First-principles data

NaTlI2 (R3m) by DFT (r2SCAN) => total (electronic + ionic) dielectric constant 12.7